Computed values

[RPBE on r²SCAN geometries] TaN (space group P-6m2, no. 187), Ti dissolved, Δμi ≤ 0 and vacancy E_f ≥ 0 as the only bounds on the rich limits, no limits from other compounds (remark: not checked against measurements; this route is in doubt): activation energy for interstitial diffusion at equilibrium under Ta-rich conditions, referenced to the most stable site = 13.45 eV, activation energy for interstitial diffusion at equilibrium under N-rich conditions, referenced to the most stable site = 15.34 eV
[PBEsol on r²SCAN geometries] Nb2N (space group P-31m, no. 162), Co dissolved, Δμi ≤ 0 and vacancy E_f ≥ 0 as the only bounds on the rich limits, no limits from other compounds (remark: not checked against measurements; this route is in doubt): activation energy for interstitial diffusion at equilibrium under Nb-rich conditions, referenced to the most stable site = 2.18 eV, activation energy for interstitial diffusion at equilibrium under N-rich conditions, referenced to the most stable site = 3.79 eV
[PBEsol on r²SCAN geometries] WSi2 (space group I4/mmm, no. 139), Ag dissolved, Δμi ≤ 0 and vacancy E_f ≥ 0 as the only bounds on the rich limits, no limits from other compounds (remark: not checked against measurements; may not be converged with the cell's size; this route is in doubt): activation energy for interstitial diffusion at equilibrium under W-rich conditions, referenced to the most stable site = 7.67 eV, activation energy for interstitial diffusion at equilibrium under Si-rich conditions, referenced to the most stable site = 7.26 eV
[optB86b-vdW on r²SCAN geometries] Ti5Si3 (space group P63/mcm), dissolved Zn, rich limits set by the pure elements or spontaneous vacancies, ignoring other compounds (remark: not checked against measurements): activation energy for interstitial diffusion at equilibrium under Ti-rich conditions, referenced to the most stable site = 2.35 eV, activation energy for interstitial diffusion at equilibrium under Si-rich conditions, referenced to the most stable site = 1.58 eV
[r²SCAN] Mo2N (space group I41/amd, no. 141), Ag dissolved, Δμi ≤ 0 and vacancy E_f ≥ 0 as the only bounds on the rich limits, no limits from other compounds (remark: not checked against measurements; the host's order may not be its lowest; the perfect host can distort, which makes this less sure; a lower, rearranged form of the interstitial may be missing; this route is in doubt): activation energy for interstitial diffusion at equilibrium under Mo-rich conditions, referenced to the most stable site = 6.79 eV, activation energy for interstitial diffusion at equilibrium under N-rich conditions, referenced to the most stable site = 6.81 eV
[r²SCAN] TiSi2 (space group Fddd), dissolved Zn, rich limits set by the pure elements or spontaneous vacancies, ignoring other compounds (remark: not checked against measurements): activation energy for interstitial diffusion at equilibrium under Ti-rich conditions, referenced to the most stable site = 2.97 eV, activation energy for interstitial diffusion at equilibrium under Si-rich conditions, referenced to the most stable site = 2.17 eV
[r²SCAN] TaC (space group Fm-3m, no. 225), Mn dissolved, Δμi ≤ 0 and vacancy E_f ≥ 0 as the only bounds on the rich limits, no limits from other compounds (remark: not checked against measurements): activation energy for interstitial diffusion at equilibrium under Ta-rich conditions, referenced to the most stable site = 6.98 eV, activation energy for interstitial diffusion at equilibrium under C-rich conditions, referenced to the most stable site = 7.61 eV
[RPBE on r²SCAN geometries] NiSi (space group Pnma, no. 62), Sn dissolved, Δμi ≤ 0 and vacancy E_f ≥ 0 as the only bounds on the rich limits, no limits from other compounds (remark: not checked against measurements): activation energy for interstitial diffusion at equilibrium under Ni-rich conditions, referenced to the most stable site = 5.30 eV, activation energy for interstitial diffusion at equilibrium under Si-rich conditions, referenced to the most stable site = 4.38 eV
[r²SCAN] Ta (space group Im-3m, no. 229), Ru dissolved (remark: this method missed its lab check; this route is in doubt): Q_int (equilibrium, from the most stable site) = 4.53 eV
[RPBE on r²SCAN geometries] Ta2N (space group P-31m, no. 162), Au dissolved, Δμi ≤ 0 and vacancy E_f ≥ 0 as the only bounds on the rich limits, no limits from other compounds (remark: not checked against measurements): activation energy for interstitial diffusion at equilibrium under Ta-rich conditions, referenced to the most stable site = 5.34 eV, activation energy for interstitial diffusion at equilibrium under N-rich conditions, referenced to the most stable site = 6.51 eV
[PBEsol on r²SCAN geometries] CoSi2 (space group Fm-3m), dissolved Sn, rich limits set by the pure elements or spontaneous vacancies, ignoring other compounds (remark: not checked against measurements): activation energy for interstitial diffusion at equilibrium under Co-rich conditions, referenced to the most stable site = 4.70 eV, activation energy for interstitial diffusion at equilibrium under Si-rich conditions, referenced to the most stable site = 3.83 eV
[RPBE on r²SCAN geometries] Ta2C (space group P-3m1, no. 164), Ag dissolved, Δμi ≤ 0 and vacancy E_f ≥ 0 as the only bounds on the rich limits, no limits from other compounds (remark: not checked against measurements; a lower, disordered structure isn't counted; this route is in doubt): activation energy for interstitial diffusion at equilibrium under Ta-rich conditions, referenced to the most stable site = 6.86 eV, activation energy for interstitial diffusion at equilibrium under C-rich conditions, referenced to the most stable site = 7.85 eV
[r²SCAN] MoC (space group P-6m2), dissolved Cu, rich limits set by the pure elements or spontaneous vacancies, ignoring other compounds (remark: not checked against measurements): activation energy for interstitial diffusion at equilibrium under Mo-rich conditions, referenced to the most stable site = 4.52 eV, activation energy for interstitial diffusion at equilibrium under C-rich conditions, referenced to the most stable site = 4.94 eV
[RPBE on r²SCAN geometries] Zr (space group P63/mmc), dissolved Si (remark: the same calculation in r2SCAN missed its lab check): Q_int (equilibrium, from the most stable site) = 1.74 eV
[r²SCAN] MoN (space group Pnma, no. 62), Ti dissolved, Δμi ≤ 0 and vacancy E_f ≥ 0 as the only bounds on the rich limits, no limits from other compounds (remark: not checked against measurements; the perfect host can distort, which makes this less sure; this route is in doubt): activation energy for interstitial diffusion at equilibrium under Mo-rich conditions, referenced to the most stable site = 9.74 eV, activation energy for interstitial diffusion at equilibrium under N-rich conditions, referenced to the most stable site = 10.76 eV
[optB86b-vdW on r²SCAN geometries] Hf (space group P63/mmc), dissolved Cu (remark: the same calculation in r2SCAN missed its lab check; this route is in doubt): Q_int (equilibrium, from the most stable site) = 2.11 eV
[RPBE on r²SCAN geometries] WC (space group P-6m2), dissolved Mn, rich limits set by the pure elements or spontaneous vacancies, ignoring other compounds (remark: not checked against measurements): activation energy for interstitial diffusion at equilibrium under W-rich conditions, referenced to the most stable site = 8.26 eV, activation energy for interstitial diffusion at equilibrium under C-rich conditions, referenced to the most stable site = 8.66 eV
[RPBE on r²SCAN geometries] W2C (space group P-31m), dissolved Al, rich limits set by the pure elements or spontaneous vacancies, ignoring other compounds (remark: not checked against measurements): activation energy for interstitial diffusion at equilibrium under W-rich conditions, referenced to the most stable site = 5.47 eV, activation energy for interstitial diffusion at equilibrium under C-rich conditions, referenced to the most stable site = 5.52 eV
[PBEsol on r²SCAN geometries] HfN (space group Fm-3m, no. 225), Ag dissolved, Δμi ≤ 0 and vacancy E_f ≥ 0 as the only bounds on the rich limits, no limits from other compounds (remark: not checked against measurements): activation energy for interstitial diffusion at equilibrium under Hf-rich conditions, referenced to the most stable site = 8.26 eV, activation energy for interstitial diffusion at equilibrium under N-rich conditions, referenced to the most stable site = 10.16 eV
[PBEsol on r²SCAN geometries] TiN (space group Fm-3m, no. 225), Mn dissolved, Δμi ≤ 0 and vacancy E_f ≥ 0 as the only bounds on the rich limits, no limits from other compounds (remark: not checked against measurements): activation energy for interstitial diffusion at equilibrium under Ti-rich conditions, referenced to the most stable site = 4.86 eV, activation energy for interstitial diffusion at equilibrium under N-rich conditions, referenced to the most stable site = 7.40 eV
[r²SCAN] ZrN (space group Fm-3m, no. 225), W dissolved, Δμi ≤ 0 and vacancy E_f ≥ 0 as the only bounds on the rich limits, no limits from other compounds (remark: not checked against measurements): activation energy for interstitial diffusion at equilibrium under Zr-rich conditions, referenced to the most stable site = 8.77 eV, activation energy for interstitial diffusion at equilibrium under N-rich conditions, referenced to the most stable site = 10.99 eV